Calculated properties

| formula | space group | system | measured | method | remark | E$_{surf}$ [J/m2] |
|---|---|---|---|---|---|---|
| orthorhombic Ga (gallium) | Cmcm | (010) face, 8.0 Å thick film | Ga (Cmce): mean surface energy = 0.767 J/m² (283 to 293 K) | r2SCAN meta-GGA | - | 0.75 |
| tetragonal Sc$_{5}$IrPt$_{4}$ | P4/mmm | (110) face, 9.3 Å thick film | - | DFT (PBEsol) | - | 1.42 |
| hexagonal Ti$_{3}$Co$_{2}$Al$_{3}$ | P$\bar{6}$2m | (10$\bar{1}$0) face, 11.6 Å thick film | - | DFT (PBEsol) | - | 2.54 |
| Rh2B | Pnma | (010) surface, 7.5 Å film | - | SG4 | doubtful: it includes the strain energy of another functional's geometry | 2.36 |
| tetragonal Mn$_{2}$FeB$_{2}$ | P4/mbm | (101) face, 9.0 Å thick film | - | HISS | doubtful: it includes the strain energy of another functional's geometry | 2.49 |
| rhombohedral ScCuOS | R$\bar{3}$m | (11$\bar{2}$0) face, 9.0 Å thick film | - | r2SCAN+rVV10 | - | 1.07 |
| tetragonal Pt$_{5}$Cu$_{4}$ | I4/mmm | (110) face, 11.4 Å thick film | - | HSE06 hybrid DFT | doubtful: it includes the strain energy of another functional's geometry | 1.78 |
| monoclinic IrCo$_{7}$Ni$_{2}$ | C2/m | (110) face, 9.8 Å thick film | - | MACE-MPA-0 (machine-learned potential) | - | 2.53 |
| Hf2Mo2C3 | C2/m | (001) surface, 15.6 Å film | - | DFT (PBEsol) | - | 2.56 |
| trigonal CsAgSnCl$_{6}$ | P312 | (11$\bar{2}$0) face, 10.2 Å thick film | - | HSEsol | doubtful: it includes the strain energy of another functional's geometry | 0.20 |
| monoclinic Rb$_{2}$Se$_{5}$ | C2/m | (010) face, 17.0 Å thick film | - | WC | - | 0.29 |
| Sc2PtPd | Fm-3m | (110) surface, 13.8 Å film | - | DFT (PBEsol) | - | 1.34 |
| Y3CuAl3Ge2 | P-62m | (10-10) surface, 6.0 Å film | - | DFT (PBEsol) | - | 1.30 |
| tetragonal RhAu$_{8}$ | I4/mmm | (100) face, 8.6 Å thick film | - | DFT (PBEsol) | - | 1.32 |
| orthorhombic MoRh$_{2}$ | Pnma | (100) face, 9.4 Å thick film | - | r2SCAN+D3(BJ) | - | 3.30 |
| tetragonal Mg$_{2}$Sn$_{5}$ | P4/mbm | (100) face, 10.4 Å thick film | - | HSE06 hybrid DFT | doubtful: it includes the strain energy of another functional's geometry | 0.41 |